compound  space group  method  permittivity at 633 nm (ε1)  permittivity at 633 nm (ε2)
Ba₂Pt₆SiB  R3̄m, No. 166  r2SCAN  3.5  15